Calculated properties

## nonpolar layered hexagonal Al0.67Sc0.33N in which the layers are held flat, beryllium substitutes for 18.8% of the cations and 6.25% of the nitrogen sites are left empty to compensate, stress-free, one quasi-random Al23Sc16Be9N45 cell
r2SCAN+rVV10 results
remark: not checked against measurements
energy relative to the wurtzite phase: 73.0 meV per formula unit

## trinickel aluminide (space group Pm-3m, No. 221), F trapped at a vacancy of Ni, F next to 1 Al and 2 Ni, including the vacancy's formation, F taken from HF with release of H2, removed Ni referred to the pure element
PBEsol on rescaled r2SCAN geometries results
remark: not checked against measurements; run without spin, though r2SCAN would give the crystal moments
solution energy (without zero-point energy): 3.04 eV
solution energy (with zero-point energy from r2SCAN): 2.97 eV

## elemental silicon, As-Al pair (As_Si–Al_Si), charge 0, atom: Al with 3 Si at 2.41 Å and 1 As at 2.48 Å, part of the defect
HSE06 ΔSCF on r2SCAN geometries results
remark: such values missed their lab check, which had only other elements; one k-point can split like atoms by about 0.3 eV
core-level Al 2p binding-energy shift (relative to Al on Si's site at charge -1): 0.83 eV

## Al in bcc Mo (at the Σ13 (431)[-111] STGB), substituting for Mo, 3.95 solute atoms per nm²
DFT-r2SCAN results
shortest Al-Mo distance: 2.51 Å
shortest Al-Al distance: 2.73 Å
Bader charge of the Al solute: 0.96 e
expansion normal to the boundary, relative to the clean one: -0.06 Å

## hydroxylated monoclinic-phase HfO2 (001), bridging OH site density 7.6 per nm², reaction O-H* + AlMe2Cl → O-AlMeCl* + CH4 (first ligand exchange), 1.06 nm² cell
rev-vdW-DF2//r2SCAN+rVV10 results
remark: r2SCAN+rVV10 missed its lab check on barriers
activation barrier (from the adsorbed state): 0.39 eV
transition-state energy (relative to the separated reactants): -1.53 eV
reverse barrier (from the adsorbed products): 2.24 eV

## surface reaction cyclo[CCHCHCHCH](a) → CHCHCHCHC(a) on the Ir(211) facet
rev-vdW-DF2 results
remark: not checked against measurements
reaction energy (each species adsorbed separately): -0.24 eV

## non-crystalline In-Ga oxide of metal composition In:Ga = 3:1, In atom (bonded to 5 O at 2.02 to 2.31 Å), defect-free, quenched sample 1
LAK on r2SCAN geometries results
remark: such values missed their lab check, which had only other elements; a learned potential made the glass
quadrupole coupling C_Q of ¹¹⁵In: 178 MHz

## amorphous SiO2 with 4.1 OH per nm², reaction O-H* + SiMe3(OMe) → O-SiMe2(OMe)* + CH4 (first ligand exchange), 1.45 nm² cell
RPBE//r2SCAN+rVV10 results
remark: r2SCAN+rVV10 missed its lab check on barriers; a higher saddle may lie on the way; one patch of a glass that a learned potential made; the reference surface relaxed to a lower form
activation barrier (from the adsorbed state): 1.55 eV
transition-state energy (relative to the separated reactants): 1.69 eV
reverse barrier (from the adsorbed products): 2.66 eV
overall barrier (largest rise from any state to a later one, desorption included): 1.69 eV

## the gas-phase ion-pair formation e⁻ + GeMe(NH2)2 → Ge(NH2)2⁺ + CH3⁻ + e⁻
ωB97M-V//ωB97X-D3(BJ) results
remark: not checked against measurements
thermochemical threshold energy at 0 K: 9.61 eV

## polar o-HfO2 with 3.12% of the cations replaced by Ba and 1.56% of the O sites left vacant as compensation, (111) film at -3% biaxial strain, one quasi-random Hf31BaO63 cell, uniform polarization reversal through the tetragonal structure
DFT (LDA) results
remark: the same calculation in r2SCAN+rVV10 missed its lab check; the tetragonal structure is no minimum here, so the path may pass by others; real films switch at far lower fields
intrinsic coercive field from the path's steepest slope (forward): 22.3 MV/cm
intrinsic coercive field from the path's steepest slope (backward): 13.9 MV/cm

## gas-phase dissociative electron attachment e⁻ + P(tBu) → P + tBu⁻
B2GP-PLYP-D3(BJ)//ωB97X-D3(BJ) results
remark: not checked against measurements
thermochemical threshold energy at 0 K: 2.51 eV

## amorphous InGaZnO4 (cooled at 3 K/ps), O atom (bonded to 1 In, 1 Ga and 1 Zn; 3.67 Å from the defect) at an O vacancy (charge +2; the missing O was bonded to 2 In, 1 Ga and 1 Zn; nearest metals In at 2.0 Å, Zn at 2.1 Å, Ga at 2.3 Å, In at 2.8 Å and In at 2.8 Å)
DFT-r2SCAN results
remark: such values missed their lab check; a learned potential made the glass; includes a lasting rearrangement of the glass
quadrupole coupling C_Q of ¹⁷O: 3.99 MHz
field-gradient asymmetry η: 0.34

## an extra Mo atom in amorphous Si4O5N2, charge +2, Fermi level at mid-gap, mean over cells' lowest sites
HSE06 on r2SCAN geometries results
remark: not checked against measurements; a learned potential made the glass
solution energy (against a free Mo atom): -1.13 eV

## polar orthorhombic (Pca21) Hf0.5Zr0.5O2 with N on 3.12% of the anion sites and compensating vacancies on 1.56% of the O sites, stress-free, one quasi-random Hf16Zr16O61N2 cell, single domain, axis 1 the long one and 3 along the polarization as counted from fluorite
DFT (LDA) results
remark: not checked against measurements
elastic constant C11: 413 GPa
elastic constant C22: 402 GPa
elastic constant C33: 401 GPa
elastic constant C23: 142 GPa
elastic constant C13: 135 GPa
elastic constant C12: 170 GPa

## tetragonal barium metatitanate, interstitial N (N_i)
DFT-HSE06 results
remark: the perfect host is probably unstable at 0 K; a lower state may be missing; the host's gap is unsure; this method missed its lab check
transition level above valence band (+3/+2): 1.30 eV
transition level below conduction band (+3/+2): 2.06 eV
transition level above valence band (+2/0): 1.91 eV
transition level below conduction band (+2/0): 1.46 eV
transition level above valence band (0/-1): 2.41 eV
transition level below conduction band (0/-1): 0.96 eV

## iridium cluster (n = 2) on a bare IrO2(110) substrate, lowest form found, unreacted with the surface
r2SCAN+rVV10 results
remark: this method missed its lab check; the thin slab distorts
energy per atom relative to the bulk metal: 2.19 eV
binding energy per atom against free atoms (positive if bound): 5.39 eV

## the first transition state in the aqueous cleavage of the Si-N bond of Si(NH2)2(OH)-NH2 (a cluster model of silicon nitride) by H3PO4, 3 further explicit waters, etchant at 1 mol/L, associative path; at this point: Si-O forms and H transfer
B3LYP-D4/C-PCM results
Si-N distance (bond to the leaving group): 1.687 Å
magnitude of the imaginary frequency: 107 cm-1
Si-O distance (forming bond): 2.434 Å
angle between the forming bond and the bond to the leaving group: 80 degrees

## O_i in a-In-Ga-Zn-O (In:Ga:Zn = 3:1:1), at a site where it rests at charge 0 as a peroxide ion, with O bonded to Ga at 1.97 Å, In at 2.19 Å, and O bonded to Zn at 2.01 Å, In at 2.20 Å
HISS results
remark: a learned potential made the glass; not checked against measurements, and a related check on crystals missed; a single hole may be bound too weakly; one site in one model; a lower form of another sort isn't counted
transition level below conduction band (0/-1): -0.07 eV
transition level below conduction band (-1/-2): 1.44 eV
transition level above valence band (0/-1): 2.97 eV
transition level above valence band (-1/-2): 1.46 eV

## hcp Ru (space group P63/mmc), Sn on Ru's site next to a vacancy of Ru, in the lowest form on its migration path
DFT-r2SCAN results
remark: a rival form or path lies close; the same calculation in PBEsol missed its lab check
lowest principal value of the elastic dipole (positive if it expands the crystal): 1.8 eV
middle principal value of the elastic dipole (positive if it expands the crystal): 2.1 eV
highest principal value of the elastic dipole (positive if it expands the crystal): 7.7 eV

## amorphous In-Ga-Zn-O (In:Ga:Zn = 1:2:1), O atom (bonded to 1 In and 2 Ga at 1.84 to 2.13 Å), defect-free, quenched sample 2
r2SCAN with semicore states results
remark: such values missed their lab check; a learned potential made the glass
quadrupole coupling C_Q of ¹⁷O: 4.36 MHz

## bare W(110), MoOCl4 adsorbed on a full inhibitor layer of 3-hexyne (bound by hexyne → C6H9* + ½ H2; 3.4 per nm²), 1.48 nm² cell
optB88-vdW//r2SCAN+rVV10 results
remark: not checked against measurements; the adsorbed precursor is ionized, so this holds only at about one per cell
molecular adsorption energy (negative if bound): -1.65 eV

## H interstitial in amorphous Ga-Zn-O (Ga:Zn = 1:5), mean over sites
DD-PBE0 + transition-state theory with r2SCAN prefactors results
remark: a learned potential made the glass; not checked against measurements
log10 of the lowest-barrier hop's rate per second (charge +1, the proton moves to another O, at 100 °C): 3.4
log10 of the lowest-barrier hop's rate per second (charge +1, the proton moves to another O, at 250 °C): 6.1
log10 of the lowest-barrier hop's rate per second (charge +1, the proton moves to another O, at 400 °C): 7.6

## vacancy of Se beside a vacancy of Se across the layer in free-standing monolayer GeSe (puckered)
dielectric-dependent range-separated hybrid r2SCAN results
remark: a charge is only barely stable
most stable charge with Fermi level in mid gap: 0.00 e
highest stable charge: 1 e
lowest stable charge: -2 e

## clean C54-TiSi2(001), Co atom (in C5H5Co; bonded to 5 C, and to 2 Si and 2 Ti of the surface) of reacted CoCp(CO)2 (split into C5H5Co (on Si and Ti), CO (on Ti) and CO (on Si and Ti)), coverage 0.64 per nm²
RPBE ΔSCF on r2SCAN+rVV10 geometries results
remark: not checked against measurements; the thin slab distorts; the surface is metastable, as it has a lower form; other products may be lower; less sure for a transition metal in a compound
core-level Co 2p3/2 binding-energy shift (relative to Co bonded to 7 C in gaseous CoCp(CO)2, after adding the adsorbate-free surface's work function): -4.10 eV